Computed values

At the rev-vdW-DF2//r²SCAN+rVV10 level, the removal of one surface atom as NH3(g) on clean (10$\bar{1}$0) surface of AlN following HF adsorption to a coverage of 9.7 molecules/nm² (in-plane supercell area: 0.93 nm2) (remark: not checked against measurements; a rebuilt layer, which a real surface needn't reach; an upper bound) shows an energy of removal at the most favourable site found, using surface ligands where any are needed of 1.48 eV. At the one-shot HSE06 on r²SCAN+rVV10 orbitals and geometries level, an M-phase (P21/c) Hf$_{0.5}$Zr$_{0.5}$O$_2$ (010) film with 6 layers of metal ions and vacuum on both sides (Hf and Zr occupying alternate planes, O adatoms in a peroxide configuration, 2 per side per 27 Å² surface cell) (remark: not checked against measurements; the k-mesh can miss a band edge) shows an electron affinity from the bulk CBM, averaged over both surfaces of 3.46 eV. According to rev-vdW-DF2, an ordered monolayer of the phosphonic acid C4H11O3P (R-PO(OH)2 → RPO3* + H2, R = butyl) on pristine Cu(100) (2-molecule cell, 4.51 molecules/nm²) (remark: this kind of calculation missed its lab check; such tilts were far too large) has a mean chain tilt from the substrate normal of 41.5 °. At the transition-state theory on ωB97M(2)//PBE0-D3(BJ) level, the gas-phase reaction B(OtBu)3 + HF → BF(OtBu)2 + tBuOH (remark: not checked against measurements; the barrier from the reactants' complex may be much higher) shows a log10 of the effective first-order rate constant in s⁻¹ for 100 Pa of coreactant at 200 °C of -5.1, a log10 of the effective first-order rate constant in s⁻¹ for 100 Pa of coreactant at 300 °C of -3.7 and a log10 of the effective first-order rate constant in s⁻¹ for 100 Pa of coreactant at 400 °C of -2.7. According to r²SCAN ΔSCF, the nearest metal to an H on metal at interstitial H (charge -1) in a-In-Zn-O (cation ratio In:Zn = 1:5) (remark: not checked against measurements; a learned potential made the glass; most sites probably have a lower form) has a Zn 2p binding energy shift scatter (1σ, 8 sites where the selected atom is Zn) of 0.29 eV. At the HSE06 on r²SCAN geometries level, ZnO (P63mc) with Ti on 6.25% of the Zn sites (2.6×10²¹ cm⁻³) (periodic array of neutral dopants, at the undoped r2SCAN lattice, no spin-orbit coupling) (remark: not checked against measurements) shows a doping-induced shift of the lowest level of the split valence band edge (majority spin) of -0.634 eV, a spectral weight of the lowest component of the split valence band maximum in the majority-spin channel of 8 %, a ΔE on doping, 2nd-lowest split VBM level (majority spin) of -0.050 eV and a VBM spectral weight in the second lowest of its split levels (majority spin) of 74 %. At the B3LYP-D4/C-PCM level, the third intermediate in the aqueous cleavage of the Si-N bond of SiF2-NH in the ring SiF2NH(SiH2NH)2 (a cluster model of silicon nitride) by F⁻ (3 further explicit waters, etchant at 1 mol/L, associative path; at this point: adduct) shows an internuclear distance of the scissile Si–N bond to the leaving group of 2.054 Å, a new Si–O bond length of 1.746 Å and a ∠(new ligand–central atom–leaving group) of 174 °. At the RPBE//rev-vdW-DF2 level, BHI$_2$* → BHI* + I* on Mo(321) (remark: no saddle, as the path falls straight to the products; further bonds break past the saddle) shows an energy barrier of the proposed pathway from the adsorbed reactant of 0.10 eV and an E$_{max}$(proposed path) − E(gas-phase reactant) of -0.43 eV. According to transition-state theory on ωB97M-V//r²SCAN+rVV10, the reaction O-H* + Ru(EtCp)2 → O-Ru(EtCp)* + EtCpH (Ru(EtCp)2 = bis(ethylcyclopentadienyl)ruthenium) at a full inhibitor layer of acetic acid (bound by AcOH + OH* → C2H3O2* + H2O; 6.7 per nm²), less one molecule per cell, on amorphous HfO2 with 6.7 OH per nm² (1.19 nm² cell, gas at 10 Pa) (remark: not checked against measurements; a surface atom is drawn up, over an unknown barrier; one patch of a glass that a learned potential made; other bonds change too; with estimated vibrations) has an E$_A$ (Arrhenius) for volatile product desorption at 250 °C of 0.99 eV and a log10 of the desorption rate constant of the gaseous product in s⁻¹ at 250 °C of 9.2. According to LAK, substitutional Ti at the Hf site in an amorphous HfO$_2$ stack between TiN(001) electrodes with 5.2 extra O/nm² (interface #1, 2.6 Å from the electrode's outermost atomic layer, first shell of 1 N and 7 O, 8.6×10¹³/cm²) (remark: one site in one model; not checked against measurements) has a formation energy at the electrode's Fermi level (against hcp Ti and hcp Hf) of 1.57 eV. At the LAK on r²SCAN geometries level, an In atom (bonded to 6 O; 2.60 Å from the defect) at interstitial H (charge -1; as a hydroxyl; nearest metals In at 2.5 Å, Zn at 2.5 Å, In at 2.6 Å, In at 2.6 Å and Zn at 2.7 Å) in amorphous mixed oxide of indium, gallium and zinc in the atomic proportions 2:1:1 (remark: such values missed their lab check, which had only other elements; a learned potential made the glass; metals trap two of the electrons, and in HSE06 such forms are almost never as stable as charge +1) shows a nuclear quadrupole interaction constant C_Q(¹¹⁵In) of -119 MHz. At the RPBE level, CeO2 [Fm-3m] (fluorite-type structure, in tension along [110], other stresses relaxed) (remark: the same calculation in r2SCAN missed its lab check; in r2SCAN an instability sets in before the peak) shows an ideal tensile strength σ$_{ideal}$ at the first Cauchy stress maximum of 12.4 GPa. According to r²SCAN-D4/SMD//B3LYP-D4, SiH(OH)$_2$–GeH$_3$ + H2O (aqueous Si–Ge cleavage, SiGe cluster model) (model with 3 extra explicit waters, reacting associatively in pure water) (remark: this method missed its lab check; the change with temperature is unreliable; a lower path may exist; ωB97M-V's barriers for Ge and SiGe are far above those from measured etch rates) has a log10 of the Eyring rate constant per bond (s⁻¹) in pure water at 80 °C of 1.4 and a log10 of the Eyring rate constant per bond (s⁻¹) in pure water at 160 °C of 2.3. According to rev-vdW-DF2 with HSE06 band edges, Y-site Zr in YAG (yttrium aluminium garnet) (Δμ$_i$ = 0 for all elements, relative to the elemental phases) (remark: not checked against measurements) has a midgap formation energy of 0.38 eV and a most stable charge state with the Fermi level at midgap of 1 e. At the PBE0-D3(BJ)//ωB97X-D3(BJ) level, the reaction B(CF$_3$)(g) + e⁻ → B⁻(g) + CF$_3$(g) (remark: not checked against measurements) shows a thermochemical threshold at 0 K of 2.73 eV. According to RPBE//rev-vdW-DF2, C$_2$H$_4$_ad → 2 CH$_2$_ad on Rh(211) has a transition-state energy relative to the adsorbed reactant of 1.11 eV and an E$_{TS}$ relative to the gas-phase reactant of 0.18 eV. According to rev-vdW-DF2//r²SCAN+rVV10, the reaction BCl3 → BCl2* + Cl* on bare Ge(100), with buckled dimers (p(2×2)) (1.28 nm² cell) (remark: not checked against measurements) has an energy of the adsorbed products relative to the separated reactants of -1.03 eV. At the ωB97X-D3(BJ) level, gaseous Pt(CO)2(CNMe)⁺ (doublet, cation of: dicarbonyl(methyl isocyanide)platinum) shows a net atomic charge of platinum in the Hirshfeld scheme of 0.36 e, a lowest sum of C and O Hirshfeld charges within one carbonyl ligand of 0.15 e, a most positive Hirshfeld charge on a single CO ligand of 0.16 e, a Hirshfeld charge on the methyl isocyanide ligand of 0.33 e, a Hirshfeld spin population on the Pt atom of 0.71 and a min. Hirshfeld spin on one CO ligand of 0.10. According to r²SCAN on r²SCAN+rVV10 geometries, a Si atom (bonded to 2 H and 2 Cl) of intact adsorbed SiH2Cl2 on bare α-Al$_2$O$_3$ (0001) substrate (adsorption density 0.73 nm⁻²) (remark: at best metastable, as a reacted form is lower) has a ground-state QTAIM charge of Si of 2.69 e, a final-state Bader charge of Si, including the core-hole charge of 1.79 e and an adsorbate's uptake of Bader electrons in response to core ionisation (overstates the charge transfer) of 0.20. At the harmonic transition-state theory on optB88-vdW//rev-vdW-DF2 level, the reaction SiH3OCH(CH2N(CH3)2)(CH3)* → SiH2OCH(CH2N(CH3)2)(CH3)* + H* on Ni/Si-terminated NiSi(111) (remark: the same calculation in rev-vdW-DF2 missed its lab check on barriers; the saddle has no imaginary mode on a rigid slab; it probably has a faster way to split; DFT didn't follow the whole path) shows a base-10 logarithm of the forward reaction rate constant in s⁻¹ at 200 °C of 2.7, a base-10 logarithm of the forward reaction rate constant in s⁻¹ at 300 °C of 4.4, a base-10 logarithm of the forward reaction rate constant in s⁻¹ at 400 °C of 5.7, a common logarithm of the rate constant of the back reaction in s⁻¹ per site, at 300 °C and unit coverages of -3.1 and a log10 of the reactive sticking probability at 300 °C of -3.4. At the PBE0-D3(BJ)//ωB97X-D3(BJ) (ωB97X-V for some structures) level, the gas-phase reaction WCl5 + SiH3NHSiH3 → W(N(SiH3)2)Cl4 + HCl (second reactant: a molecular model of an imide bridge; surface modeled: silicon nitride) (remark: not checked against measurements; strong spin-orbit coupling is left out) shows an activation enthalpy at 298 K relative to the separated reactants on the doublet surface of 14.5 kJ mol⁻¹. According to r²SCAN+rVV10, acetic acid adsorbed on OH-covered wurtzite CoO(0001) (5.7 bridging OH/nm²) as a model for the native oxide on Co (1.40 nm² periodic slab model) has a shortest distance from the molecule's H to the surface's O of 1.58 Å, a shortest distance from the molecule's O to the surface's H of 1.80 Å, a percentage elongation of the most stretched O-H bond of the adsorbate of 6 % and a Bader charge of the adsorbate of -0.06 e. At the LAK + Boltzmann transport level, Pmmn Cu3Al(100) with one adsorbed O atom per cell (92 Å² surface cell, with the a axis shorter than b) (remark: the same calculation in r2SCAN missed its lab check on pure metals) shows a diffuse scattering fraction 1 - p (0 for specular scattering) of 0.438, a resistivity increase due to surface scattering times film thickness, per surface, for thick films, averaged over the direction of current flow of 7.73 μΩ cm nm, a resistivity increase due to surface scattering times film thickness, per surface, for thick films carrying current along [001] of 6.96 μΩ cm nm, a resistivity increase due to surface scattering times film thickness, per surface, for thick films carrying current along [010] of 8.51 μΩ cm nm, a diffuse surface scattering cross section per defect of 30.7 Å² and a Δ(ρd) at 1 defect/nm², relative to the clean surface of 5.43 μΩ cm nm. According to optB88-vdW//rev-vdW-DF2, the reaction Al(EtCp)I2* → Al(EtCp)I* + I* on Al/Co-terminated CoAl(110) (remark: this method puts whole depositions too far uphill; a bond is so stretched that an adsorbate may be little more than its pieces) has a ΔE$_{rxn}$ (species adsorbed separately) of -0.10 eV.